{"formula": "ordered In0.8Al0.2N", "sg": "Cm", "xc": "r2SCAN meta-GGA", "shortest In–neighbor distance in the first coordination shell [Å]": 2.146, "longest In bond length in the first coordination shell [Å]": 2.189}
{"formula": "Co2Cu3Fe3", "sg": "Pm", "xc": "EAM (force field)", "lowest optical phonon frequency at Γ (imaginary shown as negative) [1/cm]": 105.9}
{"formula": "Fe5Co2Ni", "sg": "Cmm2", "xc": "DFT (PBEsol)", "a-axis length [Å]": 2.810, "cell parameter along the b axis [Å]": 3.927, "cell parameter along the c axis [Å]": 15.75, "density ρ [g/cm³]": 8.711, "avg. NN distance rNN [Å]": 2.410, "shortest Fe–neighbor distance in the first coordination shell [Å]": 2.407}
{"formula": "Ga5NPAs3", "sg": "P1", "case": "P1 order with 40% unlike pairs", "xc": "GFN1-xTB (tight binding)", "volume [Å3/atom]": 21}
{"formula": "Y3Tl", "sg": "Pm-3m", "case": "(111) biaxial strain, ε = +0.75%", "xc": "OFR2", "DOS near EF (about ±0.2 eV) [states/eV per atom]": 1.515, "Fermi velocity averaged over the Fermi surface [10⁵ m/s]": 2.216, "strain energy Es [meV/atom]": 0.918, "average in-plane stress (tensile positive) [GPa]": 0.729}
{"formula": "In2ZnN", "sg": "Cmcm", "case": "+3% strain along [100], no Poisson relaxation", "xc": "N12", "DOS near EF (about ±0.2 eV) [states/eV per atom]": 0.232}
{"formula": "ordered MnAl1.5Ga1.5", "sg": "C222", "case": "(001) biaxial strain, ε = +1.2%", "xc": "HSE06 hybrid DFT", "remark": "doubtful", "volume [Å3/atom]": 16}
{"formula": "Ti4NbW3Cu4", "sg": "P-1", "xc": "r2SCAN meta-GGA", "DOS near EF (about ±0.4 eV) [states/eV per atom]": 0.636, "energy relative to the I4mm ordering [meV/atom]": 1.232}
{"formula": "Ba3Mg4Zn2Sb6", "sg": "P31m", "xc": "HSE06 hybrid DFT", "volume [Å3/atom]": 31}
{"formula": "Ba3Sc2Bi4", "sg": "C2/m", "case": "(100) biaxial strain, ε = -1.5%", "xc": "GW (G₀W₀@PBE)", "calculated smallest valence-to-conduction band gap at the same k-point [eV]": 1.137}
{"formula": "fluorite-type AuIn2", "case": "+5.4% shear deformation between [001] and [110]", "xc": "PET-MAD-S 1.6 (machine-learned potential)", "strain energy Es [meV/atom]": 3.606, "shear stress τ [GPa]": 0.906}
{"formula": "Zr4SnC2Sb", "sg": "P-6m2", "xc": "MS-B86bl", "DOS near EF (about ±0.2 eV) [states/eV per atom]": 0.465}
{"formula": "K2CuAgHf2S6", "sg": "Amm2", "xc": "DFT (PBEsol)", "median energy of optical transitions [eV]": 4.631}
{"formula": "NaSrSnNbO6", "sg": "F-43m", "xc": "DFT (PBEsol)", "ΔHf [eV atom⁻¹]": -2.5}
{"formula": "Ta3NbAl12", "sg": "Im-3m", "xc": "DFT (PBEsol)", "DOS near EF (about ±0.4 eV) [states/eV per atom]": 0.556}
{"formula": "CaPt2AlSn", "sg": "P4/nmm", "case": "+2% strain along [110], no Poisson relaxation", "xc": "WC", "calculated energy band gap [eV]": 0.0}
{"formula": "LaZrN2", "sg": "R-3m", "case": "(0001) biaxial strain, ε = +0.75%", "xc": "DFT (PBEsol)", "calculated energy band gap [eV]": 0.0}
{"formula": "dolomite-type MgCdC2O6", "sg": "R-3", "case": "uniaxial strain ∥ [11-20]: -1.5%", "xc": "r2SCAN meta-GGA", "effective mass of electrons [mₑ]": 0.92}
{"formula": "La2Ni3ZnSb4", "sg": "P-4m2", "xc": "r2SCAN meta-GGA", "DOS near EF (about ±0.2 eV) [states/eV per atom]": 0.384}
{"formula": "La2Zr2O7", "sg": "Fd-3m", "case": "+2% biaxial strain in the (001) plane, other dimensions held", "xc": "r2SCAN meta-GGA", "calculated energy band gap [eV]": 4.5}
{"formula": "OsF6", "sg": "R-3", "xc": "r2SCAN meta-GGA", "net magnetic moment μ [μB/atom]": 0.3}
{"formula": "MgIn2SnN4", "sg": "I-42m", "case": "at the lattice parameters of MgIn2GeN4", "xc": "r2SCAN meta-GGA", "calculated energy band gap [eV]": 1.0}
{"formula": "KLaSn2O6", "sg": "I-42m", "xc": "r2SCAN meta-GGA", "remark": "doubtful", "mh* (harmonic average over directions) [mₑ]": 1.485}
{"formula": "Mo3Ir2", "sg": "P4/mmm", "xc": "DFT-LDA", "DOS near EF (about ±0.2 eV) [states/eV per atom]": 0.546}